{"compound": "2H-silicon carbide", "system": "started as wurtzite", "method": "SCAN", "remark": "doubtful: it includes the strain energy of another functional's geometry", "relative energy vs. the R3m polymorph [meV atom⁻¹]": 2.49}